DFT results

compound  space group  system  method  ΔM_tot per vacancy [μB]
MgSnN2  Pna21  neutral Mg vacancy  r²SCAN  2
CsGaO2  Fd-3m  neutral O vacancy  HSE06  0.00